DFT results

With DD-PBE0, we obtain for a-In-W-O (In:W = 5:1) containing an H_i defect (165-atom sample no. 2) (remark: a learned potential made the glass; the activation energy is too high, to judge by measurements on In-Ga-Zn oxides) a minimax barrier for long-range diffusion starting at the lowest-energy site, charge state +1 of 1.71 eV.
Calculations on interstitial H in amorphous In-Sn-Zn oxide (In:Sn:Zn = 1:1:1) (mean over samples) with DD-PBE0 (remark: a learned potential made the glass; the activation energy is too high, to judge by measurements on In-Ga-Zn oxides) yield a minimax barrier for long-range diffusion starting at the lowest-energy site, charge state +1 of 1.44 eV.
With DD-PBE0, we obtain for interstitial H in amorphous In-Ti oxide (In:Ti = 5:1) (155-atom sample no. 3) (remark: a learned potential made the glass; the activation energy is too high, to judge by measurements on In-Ga-Zn oxides) a minimax barrier for long-range diffusion starting at the lowest-energy site, charge state +1 of 1.35 eV.
Calculations on interstitial H in amorphous In-Al-Zn oxide (In:Al:Zn = 3:1:2) (154-atom sample no. 2) with HSE06 hybrid DFT (remark: a learned potential made the glass; the activation energy is too high, to judge by measurements on In-Ga-Zn oxides) yield a minimax barrier for long-range diffusion starting at the lowest-energy site, charge state +1 of 1.47 eV.
Calculations on interstitial H in amorphous In-Ga-Zn oxide (In:Ga:Zn = 10:1:1) (177-atom sample no. 2) with DD-PBE0 (remark: a learned potential made the glass; the activation energy is too high, to judge by measurements) yield a minimax barrier for long-range diffusion starting at the lowest-energy site, charge state +1 of 1.50 eV.
Calculations on a-In-Si-O (In:Si = 14:1) containing an H_i defect (152-atom sample no. 4) with HISS (remark: a learned potential made the glass; the activation energy is too high, to judge by measurements on In-Ga-Zn oxides) yield a minimax barrier for long-range diffusion starting at the lowest-energy site, charge state +1 of 1.09 eV.